Calculated properties

Task: estimate the rVV10 result for orthorhombic Bi1 O6 Sr2 Ta1 (Pmm2, #25) (remark: without LO-TO splitting).
Answer: highest phonon wavenumber at q = 0 (without LO–TO splitting) 748 cm^-1

Task: estimate the LDA result for orthorhombic Hg1 I1 P1 Zn1 (Pmm2, #25).
Answer: average electron effective mass 0.15 m_e

Task: estimate the GGA-PBEsol result for orthorhombic As3 Ga2 In1 (Imm2, #44) ((010) in-plane biaxial strain of -0.5%).
Answer: first-shell As bond distance (max.) 2.629 Å and out-of-plane strain normal to (010) 0.302 %

Task: estimate the GGA-PBEsol result for monoclinic Hg4 Se3 Te3 Zn2 (Pm, #6) ((100) plane strained biaxially by +3%, remaining dimensions unchanged).
Answer: nearest-neighbor distance averaged over all atoms 2.655 Å, shortest Zn–neighbor distance in the first coordination shell 2.504 Å and first-shell Zn bond distance (max.) 2.729 Å

Task: estimate the GGA-PBEsol result for monoclinic Ba1 I1 P1 (Cc, #9).
Answer: shortest Ba–neighbor distance in the first coordination shell 3.316 Å and first-shell Ba bond distance (max.) 3.472 Å

Q: What does PBE+U give for orthorhombic Mn1 O6 Y3 (Cmc2_1, #36)?
A: The magnetization M is 0.40 Bohr magnetons per atom.

Q: What does r²SCAN give for monoclinic As2 In7 P5 (C2, #5) (C2 configuration, 48% heteroatomic pairs)?
A: The average electron effective mass is 0.05 m_e.

Q: What does optB88-vdW give for trigonal ordered Zn0.5Hg0.5S0.5Te0.5 (P3m1, #156) (remark: doubtful: it includes the strain energy of another functional's geometry)?
A: The E_f is -0.35 eV per atom.